Calculated properties

Within r2SCAN+rVV10, the band of the torsion of OH bonded to Si (mixed with the motion of the slab's own bonds; rock of CH3 bonded to Si; the lower in wavenumber of 2 such; one mode per cell) at the reacting site after the step O-H* + SiMe2(NMe2)2 → O-SiMe(NMe2)2* + CH4 on a-SiO2 (4.1 OH/nm²) (1.5 nm² supercell) (remark: one small patch, and a learned potential made the glass; the product may have lower forms; less sure, as it couples to atoms that were held) is found to have a weight of the assigned motion in the band of 32 %.
Within DD-r2SCAN, the nitrogen-silicon pair (N_Ge–Si_Ge) in Ge (net magnetization 1 μB (q = 0), 0 μB (q = -1)) is found to have a (0/1-) acceptor level above the valence band of 0.28 eV and a (0/1-) acceptor level below the conduction band of 0.43 eV.
Within ωB97X-D3(BJ), gaseous HfCl(OMe)3 (name: chlorotrimethoxohafnium) is found to have a vibrational zero-point energy of 3.430 eV.
TiCl4 adsorbed on GaN(0001), with H on three in four of the top Ga atoms (intact molecule, surface coverage 0.95 nm^-2) was studied in r2SCAN+rVV10 (remark: not checked against measurements; the slab has an unscreened polarization field; a bond of the surface opens), where its adsorbate binding energy Eb (more negative = stronger binding) equals -1.90 eV.